Simulation summary

formula  system  method  remark  shortest Co-Si bond distance [Å]  max. Co-Si bond distance [Å]  surface–adsorbate Co–Al bond length [Å]
bare CoSi2(111), ending in a Si-Co-Si trilayer  surface Co atom (bonded to 7 Si, and to Al of the adsorbate; 0.6 Å below the adsorbate-free surface's top heavy atom; one of 3 alike) beside reacted AlMe3 (split into CH3Al (on Co and Si) and 2 × CH3 (on Si)), coverage 0.91 per nm²  r2SCAN+rVV10  other products may be lower  2.26  2.36  2.73